Calculated properties

crystal  system  theory  remark  result
gaseous Si(nBu)F3  name: butyltrifluorosilane  ωB97X-D3(BJ)  -  ZPE correction 3.622 eV
gaseous AsO2I⁻  doublet, anion of: iododioxoarsenic  ωB97X-D3(BJ)  -  ZPE correction 0.165 eV
gaseous ZrCpBr2⁻  triplet, anion of: dibromo(cyclopentadienyl)zirconium  ωB97X-D3(BJ)  a ground state's spin is unsure  ZPE correction 2.305 eV
gaseous [MgBr2]2  name: magnesium dibromide dimer  ωB97X-D3(BJ)  -  ZPE correction 0.145 eV; minimum harmonic frequency ω$_{min}$ 16 cm⁻¹; highest normal-mode frequency (harmonic) 482 cm⁻¹
gaseous CuF(NH2)⁻  singlet, anion of: amidofluorocopper  ωB97X-D3(BJ)  -  ZPE correction 0.692 eV; minimum harmonic frequency ω$_{min}$ 164 cm⁻¹; highest normal-mode frequency (harmonic) 3544 cm⁻¹
gaseous InHBr  name: bromohydridoindium  ωB97X-D3(BJ)  -  ZPE correction 0.143 eV
gaseous Mo(NtBu)2Me2  name: bis(tert-butylimido)dimethylmolybdenum  ωB97X-D3(BJ)  -  ZPE correction 8.877 eV
gaseous AlH2F  name: fluorodihydridoaluminium  ωB97X-D3(BJ)  -  ZPE correction 0.421 eV
gaseous Sr(O2CH)⁻  singlet, anion of: (formato)strontium  ωB97X-D3(BJ)  -  ZPE correction 0.608 eV; minimum harmonic frequency ω$_{min}$ 161 cm⁻¹; highest normal-mode frequency (harmonic) 2926 cm⁻¹
gaseous InMe(OMe)2⁺  doublet, cation of: dimethoxo(methyl)indium  ωB97X-D3(BJ)  -  ZPE correction 3.170 eV
gaseous Y(NH2)  name: amidoyttrium  ωB97X-D3(BJ)  -  ZPE correction 0.626 eV
gaseous Pt(PF3)3  name: tris(trifluorophosphine)platinum  ωB97X-D3(BJ)  -  ZPE correction 0.868 eV
gaseous ZnMe2(PMe3)  name: dimethyl(trimethylphosphine)zinc  ωB97X-D3(BJ)  -  ZPE correction 5.037 eV
gaseous TeMeBr  name: bromo(methyl)tellurium  ωB97X-D3(BJ)  -  ZPE correction 1.027 eV; minimum harmonic frequency ω$_{min}$ 144 cm⁻¹; highest normal-mode frequency (harmonic) 3209 cm⁻¹
gaseous Ge(NH2)⁺  singlet, cation of: amidogermanium  ωB97X-D3(BJ)  -  ZPE correction 0.662 eV
gaseous MeSO3H  name: methanesulfonic acid  ωB97X-D3(BJ)  -  ZPE correction 1.717 eV
gaseous MoCl2(OMe)  name: dichloro(methoxo)molybdenum  ωB97X-D3(BJ)  -  ZPE correction 1.204 eV; minimum harmonic frequency ω$_{min}$ 69 cm⁻¹; highest normal-mode frequency (harmonic) 3149 cm⁻¹
gaseous BH(AsH3)⁺  doublet, rearranged, cation of: (arsine)hydridoboron  ωB97X-D3(BJ)  -  ZPE correction 0.956 eV; minimum harmonic frequency ω$_{min}$ 334 cm⁻¹; highest normal-mode frequency (harmonic) 2844 cm⁻¹
gaseous InMe2I⁻  doublet, anion of: iododimethylindium  ωB97X-D3(BJ)  -  ZPE correction 1.909 eV
gaseous AsH2(CF3)⁺  doublet, cation of: (trifluoromethyl)arsine  ωB97X-D3(BJ)  -  ZPE correction 0.808 eV; minimum harmonic frequency ω$_{min}$ 68 cm⁻¹; highest normal-mode frequency (harmonic) 2370 cm⁻¹
gaseous Ni(C2H4)(CO)3⁺  doublet, cation of: tricarbonyl(ethylene)nickel  ωB97X-D3(BJ)  -  ZPE correction 2.107 eV
gaseous HfF2(NMe2)  name: (dimethylamido)difluorohafnium  ωB97X-D3(BJ)  -  ZPE correction 2.328 eV
gaseous InEt  name: ethylindium  ωB97X-D3(BJ)  -  ZPE correction 1.718 eV; minimum harmonic frequency ω$_{min}$ 130 cm⁻¹; highest normal-mode frequency (harmonic) 3090 cm⁻¹
gaseous BMe(NH2)  name: amido(methyl)boron  ωB97X-D3(BJ)  -  ZPE correction 1.792 eV; minimum harmonic frequency ω$_{min}$ 106 cm⁻¹; highest normal-mode frequency (harmonic) 3688 cm⁻¹